{"compound": "amorphous Ga-Zn oxide (Ga:Zn = 5:1)", "system": "O atom (bonded to 2 Ga and 1 Zn; 3.90 Å from the defect) at interstitial H (charge -1; as a hydroxyl; nearest metals Zn at 2.5 Å, Ga at 2.5 Å, Ga at 2.5 Å, Ga at 2.6 Å and Ga at 2.8 Å)", "method": "LAK on r2SCAN geometries", "remark": "such values missed their lab check; a learned potential made the glass; metals trap two of the electrons; includes a lasting rearrangement of the glass", "¹⁷O quadrupolar coupling constant C_Q [MHz]": 5.04}
{"compound": "amorphous In-Ga-Zn-O (In:Ga:Zn = 3:2:1)", "system": "O atom (bonded to 2 Ga and 1 Zn; 3.99 Å from the defect) at interstitial H (charge -1; as a hydroxyl; nearest metals Zn at 2.4 Å, Zn at 2.6 Å, Ga at 2.7 Å, In at 2.7 Å and In at 3.0 Å)", "method": "HSE06 on r2SCAN geometries", "remark": "such values missed their lab check; a learned potential made the glass; metals trap two of the electrons, and in HSE06 such forms are almost never as stable as charge +1; includes a lasting rearrangement of the glass", "¹⁷O quadrupolar coupling constant C_Q [MHz]": 5.56}